Calculated properties

* Sr₄Cu₃GaO₈ (No. 139): DFT (r2SCAN) largest altermagnetic splitting between spin-up and spin-down bands 0.15 eV, average altermagnetic spin splitting 0.031 eV, energy gain of the most stable altermagnetic configuration over the lowest non-altermagnetic one 6.3 meV per magnetic atom
* Ba₂Mn₂SbAs₃ (No. 44): r2SCAN+rVV10 max. atomic moment 3.98 μ_B, μ0M 0.00 T, FM stabilisation energy against the most favourable competing order -431 meV per magnetic atom
* GdTcO4Br2 (I-4m2): r2SCAN+rVV10 cell volume per atom 22.4 Å³ per atom
* AgBiSBr₂ (No. 63): DFT (r2SCAN) cell volume per atom 26.6 Å³ per atom
* CuMnO(PO₄) (No. 15): DFT (r2SCAN) calculated density 4.32 g/cm3, signed distance to the hull of all other phases (positive above) 20 meV per atom, crystal binding energy relative to isolated atoms 4.99 eV/atom
* ScPt₂Si₂ (No. 129): DFT (r2SCAN) calculated bandgap energy 0.00 eV
* hexagonal MnFeGe: DFT-PBE max. atomic moment 2.72 μ_B, μ0M 0.00 T, magnitude of the spin polarization at the Fermi level 0.0 %, FM stabilisation energy against the most favourable competing order -6 meV per magnetic atom
* VFe₂B₂ (No. 59): DFT-PBE E_f -0.46 eV/atom